formula & symmetry & system & functional & result \\
\hline
ordered InP$_{0.5}$Sb$_{0.5}$ & R3m & - & PET-MAD-S 1.6 (machine-learned potential) & bulk modulus B$_0$ 51 GPa \\
Cr$_3$LiO$_8$ & Pnnm & AFM, alternating (001) planes & DFT (PBEsol) & max. atomic spin moment m$_s$ 2.025 Bohr magnetons; energy relative to the FM-initialized state -13.97 meV per Cr atom \\